Calculated properties

| compound | symmetry | case | functional | remark | top optical phonon [cm⁻¹] |
|---|---|---|---|---|---|
| trigonal Sc2Ge2Te5 | P-3m1 | -2% biaxial strain in the (0001) plane | LDA | without LO-TO splitting | 259 |
| NaMgAs | P4/nmm | +2.4% biaxial strain in the (001) plane, other dimensions held | PBE+D3(BJ) | without LO-TO splitting | 317 |
| cubic ordered Mg0.75Cd0.25S | P-43m | -4.5% biaxial strain in the (111) plane, other dimensions held | GGA-PBEsol | without LO-TO splitting | 405 |
| trigonal Al3P2As | P3m1 | -1.5% uniaxial strain along [0001] | GFN1-xTB (tight binding) | without LO-TO splitting | 426 |